DFT results

Crystal & Space group & Functional & Calculated energy band gap [eV] \\
\hline
HgScBr3 & P-3 & HSE06 & 0.6 \\
Na$_{2}$BaAs$_{2}$ & No. 139 & HSEsol & 0.1 \\
LiFeN & Pmn21 & r2SCAN & 0.5 \\
Y3Pt3Ga8 & C2/m & r2SCAN & 0.0 \\
Y2AlGe2 & Immm & LDA & 0.0 \\
perovskite NaVF$_{3}$ & - & HSE06 & 3.6 \\
Ta$_{2}$Os$_{4}$BeSi & No. 123 & r2SCAN & 0.0 \\
CaNb$_{2}$N$_{4}$ & No. 13 & HSE06 & 2.2 \\